DFT results

Formula; Space group; Case; Method; Remark; Relaxation volume in charge state +1 with the Fermi level at the valence band maximum [Å³]; Relaxation volume in charge state +1 with the Fermi level at the conduction band minimum [Å³]; Biaxial strain coefficient of the formation energy ((001) plane, tensile strain positive) in charge state +1, Fermi energy at the valence-band maximum [meV/%]; Strain coefficient of the formation energy for uniaxial stress along [100], tension positive, charge state q = +1, E_F = VBM [meV/%]
monoclinic HfO2; P21/c; Si on Hf's site next to interstitial N, in its lowest form at each charge; r²SCAN; not checked against measurements; 6.1; 7.0; 32; -63